DFT results

- ordered Sb2Se1.5Te1.5 (space group #8), two-dimensional (2D) nanosheet, 2-layer-thick film: r2SCAN+rVV10 (remark: doubtful) electron affinity 4.87 eV